Q: What does r2SCAN meta-GGA give for Y3MgRu2 [P4/mmm]?
A: The ΔHf is -0.30 eV atom⁻¹.

Task: estimate the DFT (PBEsol) result for Hf3InB [Pm-3m].
Answer: ΔHf -0.39 eV atom⁻¹

Task: estimate the r2SCAN meta-GGA result for NaLi4N [R-3m].
Answer: ΔHf -0.27 eV atom⁻¹

Q: What does r2SCAN+U give for LiCrO2 [P4/mmm]?
A: The ΔHf is -2.24 eV atom⁻¹.

Q: What does r2SCAN+rVV10 give for In10Pb3Te3 [P4/mmm]?
A: The ΔHf is -0.13 eV atom⁻¹.

Task: estimate the r2SCAN meta-GGA result for MgUB2O7 [Pbcm].
Answer: ΔHf -2.95 eV atom⁻¹

Q: What does r2SCAN meta-GGA give for PaIr2P2 [P-3m1]?
A: The ΔHf is -0.98 eV atom⁻¹.

Task: estimate the r2SCAN meta-GGA result for Nb2O3BrCl3 [Pna21].
Answer: ΔHf -2.11 eV atom⁻¹

Q: What does r2SCAN+rVV10 give for Rb6OSe2 [P-3]?
A: The ΔHf is -1.23 eV atom⁻¹.

Task: estimate the DFT (PBE) result for Ti2Ir2AlB2 [Cmmm].
Answer: ΔHf -0.97 eV atom⁻¹

Q: What does r2SCAN+rVV10 give for LiAuF4 [P42/m]?
A: The ΔHf is -1.87 eV atom⁻¹.

Task: estimate the r2SCAN+U result for LiCoF4 [P21/c].
Answer: ΔHf -2.52 eV atom⁻¹

Task: estimate the DFT (PBE) result for CaTlGa [P-6m2].
Answer: ΔHf -0.37 eV atom⁻¹

Task: estimate the r2SCAN+rVV10 result for Cd2SI2 [R-3m].
Answer: ΔHf -0.69 eV atom⁻¹

Q: What does DFT (PBEsol) give for Rb3Au3P2 [R-3m]?
A: The ΔHf is -0.46 eV atom⁻¹.

Q: What does r2SCAN+rVV10 give for ZnGa2SiP4 [Pmc21]?
A: The ΔHf is -0.45 eV atom⁻¹.